Computed values

PBEsol ΔSCF on HSE06 geometries gives a Hf atom (bonded to 6 O at 2.02 to 2.54 Å; 2.1 Å from the defect's centre; 4.7 Å into the amorphous HfO2 from the interface) at an O vacancy (charge +1; spin moment 1 μB; 3.1 Å into the amorphous HfO2 from the interface) in a stack of amorphous HfO₂ on an amorphous Al₂O₃ substrate (remark: atoms' shifts narrowly missed their lab check; one small model of the interface; includes a move of the unpaired electrons, which photoemission may not show; the frozen core made Hf's shifts 21% too large in test molecules) a final-state (screening) part of the Hf 4f shift (relative to the same atom without the defect) of -0.28 eV.